{"compound": "monoclinic ordered Cu2Cd0.5Hg0.5SiO4", "space_group": "Pm, #6", "method": "LDA+U", "remark": "doubtful: it includes the strain energy of another functional's geometry", "energy of mixing from Cu2HgSiO4 and Cu2CdSiO4 in the Pmn21 structure [meV/atom]": 0.761}